{"compound": "Mg₂MnAl₃S₈", "space_group": "R3̄m", "method": "r²SCAN", "maximum phonon frequency [cm⁻¹]": 445, "mean phonon frequency [cm⁻¹]": 252, "TD derived from the average phonon frequency [K]": 484, "maximum phonon gap [cm⁻¹]": 0, "E_ZPE [meV atom⁻¹]": 46.9, "specific heat at constant volume at 298 K [J g⁻¹ K⁻¹]": 0.692}
{"compound": "SrIrV2O8", "space_group": "P-3m1", "method": "r²SCAN", "remark": "has imaginary modes; may be too low, without LO-TO splitting", "maximum phonon frequency [cm⁻¹]": 965}
{"compound": "ramsdellite MnO₂", "method": "r2SCAN+U", "maximum phonon frequency [cm⁻¹]": 814, "mean phonon frequency [cm⁻¹]": 449, "TD derived from the average phonon frequency [K]": 861, "maximum phonon gap [cm⁻¹]": 33, "E_ZPE [meV atom⁻¹]": 83.4, "specific heat at constant volume at 298 K [J g⁻¹ K⁻¹]": 0.584}
{"compound": "Cu₂ZnF₈", "space_group": "P2₁/c", "method": "r²SCAN", "maximum phonon frequency [cm⁻¹]": 698, "mean phonon frequency [cm⁻¹]": 297, "TD derived from the average phonon frequency [K]": 571, "maximum phonon gap [cm⁻¹]": 128, "E_ZPE [meV atom⁻¹]": 55.3, "specific heat at constant volume at 298 K [J g⁻¹ K⁻¹]": 0.651}
{"compound": "beta-MoB₂", "space_group": "R3̄m", "method": "r²SCAN", "maximum phonon frequency [cm⁻¹]": 935, "mean phonon frequency [cm⁻¹]": 494, "TD derived from the average phonon frequency [K]": 947, "maximum phonon gap [cm⁻¹]": 92, "E_ZPE [meV atom⁻¹]": 91.8, "specific heat at constant volume at 298 K [J g⁻¹ K⁻¹]": 0.404, "experiment": "MoB2 (phase not stated): Debye temperature = 534 K (calorimetric, low-temperature heat capacity)"}
{"compound": "Ba₃InCl₃F₆", "space_group": "P6₃/m", "method": "r²SCAN", "maximum phonon frequency [cm⁻¹]": 460, "mean phonon frequency [cm⁻¹]": 190, "TD derived from the average phonon frequency [K]": 364, "maximum phonon gap [cm⁻¹]": 51, "E_ZPE [meV atom⁻¹]": 35.3, "specific heat at constant volume at 298 K [J g⁻¹ K⁻¹]": 0.398}
{"compound": "BiNiTeO₆", "space_group": "P3̄1c", "method": "r2SCAN+U", "remark": "has imaginary modes; may be too low, without LO-TO splitting", "maximum phonon frequency [cm⁻¹]": 677}
{"compound": "GaAlVF6", "space_group": "P312", "method": "r2SCAN+U", "maximum phonon frequency [cm⁻¹]": 643, "maximum ωLO(Γ) [cm⁻¹]": 643, "mean phonon frequency [cm⁻¹]": 293, "TD derived from the average phonon frequency [K]": 561, "maximum phonon gap [cm⁻¹]": 58, "E_ZPE [meV atom⁻¹]": 54.4}
{"compound": "NbSn2", "space_group": "Fddd", "method": "r²SCAN", "maximum phonon frequency [cm⁻¹]": 239, "mean phonon frequency [cm⁻¹]": 130, "TD derived from the average phonon frequency [K]": 249, "maximum phonon gap [cm⁻¹]": 0, "E_ZPE [meV atom⁻¹]": 24.2, "specific heat at constant volume at 298 K [J g⁻¹ K⁻¹]": 0.218}
{"compound": "VCoSi", "space_group": "F4̄3m", "method": "r²SCAN", "maximum phonon frequency [cm⁻¹]": 426, "maximum ωLO(Γ) [cm⁻¹]": 422, "mean phonon frequency [cm⁻¹]": 293, "TD derived from the average phonon frequency [K]": 562, "maximum phonon gap [cm⁻¹]": 27, "E_ZPE [meV atom⁻¹]": 54.5}
{"compound": "MoNiP₂", "space_group": "P6₃/mmc", "method": "r²SCAN", "maximum phonon frequency [cm⁻¹]": 422, "mean phonon frequency [cm⁻¹]": 268, "TD derived from the average phonon frequency [K]": 514, "maximum phonon gap [cm⁻¹]": 55, "E_ZPE [meV atom⁻¹]": 49.8, "specific heat at constant volume at 298 K [J g⁻¹ K⁻¹]": 0.396}
{"compound": "antifluorite Ir₂P", "method": "r²SCAN", "maximum phonon frequency [cm⁻¹]": 441, "mean phonon frequency [cm⁻¹]": 205, "TD derived from the average phonon frequency [K]": 393, "maximum phonon gap [cm⁻¹]": 112, "E_ZPE [meV atom⁻¹]": 38.1, "specific heat at constant volume at 298 K [J g⁻¹ K⁻¹]": 0.163}
{"compound": "GeNb2O6", "space_group": "Cc", "method": "r²SCAN", "maximum phonon frequency [cm⁻¹]": 935, "maximum ωLO(Γ) [cm⁻¹]": 925, "mean phonon frequency [cm⁻¹]": 357, "TD derived from the average phonon frequency [K]": 684, "maximum phonon gap [cm⁻¹]": 0, "E_ZPE [meV atom⁻¹]": 66.3}
{"compound": "Ca₃Ga₅", "space_group": "Cmcm", "method": "r²SCAN", "maximum phonon frequency [cm⁻¹]": 222, "mean phonon frequency [cm⁻¹]": 145, "TD derived from the average phonon frequency [K]": 279, "maximum phonon gap [cm⁻¹]": 0, "E_ZPE [meV atom⁻¹]": 27.0, "specific heat at constant volume at 298 K [J g⁻¹ K⁻¹]": 0.407}
{"compound": "BaLaMnNbO₆", "space_group": "P1", "method": "r2SCAN+U", "maximum phonon frequency [cm⁻¹]": 738, "maximum ωLO(Γ) [cm⁻¹]": 738, "mean phonon frequency [cm⁻¹]": 292, "TD derived from the average phonon frequency [K]": 560, "maximum phonon gap [cm⁻¹]": 64, "E_ZPE [meV atom⁻¹]": 54.3}
{"compound": "lautite (CuAsS)", "space_group": "Pnma", "method": "r²SCAN", "remark": "may be too low, without LO-TO splitting", "maximum phonon frequency [cm⁻¹]": 370}
{"compound": "K₂TcI₆", "space_group": "P2₁/c", "method": "r2SCAN+rVV10", "maximum phonon frequency [cm⁻¹]": 202, "maximum ωLO(Γ) [cm⁻¹]": 197, "mean phonon frequency [cm⁻¹]": 88, "TD derived from the average phonon frequency [K]": 168, "maximum phonon gap [cm⁻¹]": 30, "E_ZPE [meV atom⁻¹]": 16.3}
{"compound": "LiFeP₂O₇", "space_group": "P2₁", "method": "r2SCAN+U", "maximum phonon frequency [cm⁻¹]": 1251, "maximum ωLO(Γ) [cm⁻¹]": 1242, "mean phonon frequency [cm⁻¹]": 507, "TD derived from the average phonon frequency [K]": 972, "maximum phonon gap [cm⁻¹]": 151, "E_ZPE [meV atom⁻¹]": 94.2}
{"compound": "Li₄Ca₂MgSi₂N₆", "space_group": "C2/m", "method": "r²SCAN", "maximum phonon frequency [cm⁻¹]": 932, "maximum ωLO(Γ) [cm⁻¹]": 932, "mean phonon frequency [cm⁻¹]": 443, "TD derived from the average phonon frequency [K]": 850, "maximum phonon gap [cm⁻¹]": 29, "E_ZPE [meV atom⁻¹]": 82.4}
{"compound": "Mn₂Ga₂S₅", "space_group": "P3̄m1", "method": "r2SCAN+rVV10", "maximum phonon frequency [cm⁻¹]": 449, "mean phonon frequency [cm⁻¹]": 208, "TD derived from the average phonon frequency [K]": 399, "maximum phonon gap [cm⁻¹]": 58, "E_ZPE [meV atom⁻¹]": 38.7, "specific heat at constant volume at 298 K [J g⁻¹ K⁻¹]": 0.496}
{"compound": "MgTeO₄", "space_group": "P2/c", "method": "r²SCAN", "maximum phonon frequency [cm⁻¹]": 851, "maximum ωLO(Γ) [cm⁻¹]": 851, "mean phonon frequency [cm⁻¹]": 419, "TD derived from the average phonon frequency [K]": 803, "maximum phonon gap [cm⁻¹]": 42, "E_ZPE [meV atom⁻¹]": 77.9}
{"compound": "RuOCl₂", "space_group": "Immm", "method": "r2SCAN+rVV10", "maximum phonon frequency [cm⁻¹]": 912, "maximum ωLO(Γ) [cm⁻¹]": 838, "mean phonon frequency [cm⁻¹]": 291, "TD derived from the average phonon frequency [K]": 559, "maximum phonon gap [cm⁻¹]": 229, "E_ZPE [meV atom⁻¹]": 54.2}
{"compound": "AgMg₂InS₄", "space_group": "Cm", "method": "r²SCAN", "maximum phonon frequency [cm⁻¹]": 407, "maximum ωLO(Γ) [cm⁻¹]": 407, "mean phonon frequency [cm⁻¹]": 207, "TD derived from the average phonon frequency [K]": 397, "maximum phonon gap [cm⁻¹]": 0, "E_ZPE [meV atom⁻¹]": 38.5}
{"compound": "Li₂TaO₃", "space_group": "Immm", "method": "r²SCAN", "remark": "may be too low, without LO-TO splitting", "maximum phonon frequency [cm⁻¹]": 751}